Simulation summary

r2SCAN+rVV10 predicts that a surface Si atom (bonded to 4 O, and to C of the adsorbate; 1.4 Å below the adsorbate-free surface's top heavy atom) beside intact adsorbed HfCp2Me2 on dried non-crystalline SiO₂ with strained, surface-exposed Si and free OH at an areal density of 1.4 nm⁻² (adsorption density 0.69 nm⁻²) (remark: one small patch, and a learned potential made the glass; the surface is metastable, as it has a lower form; partly dissociated, with a bond stretched by over 18%; at best metastable, as a reacted form is lower) has a shortest Si–O bond length of 1.70 Å, a longest Si-O bond distance of 1.79 Å and a surface–adsorbate Si–C bond length of 1.93 Å.